DFT results

Within DFT (LDA), Pb3Si5 [No. 160] is found to have a lowest ω_opt(Γ) (< 0 if imaginary) of 35.59 cm⁻¹.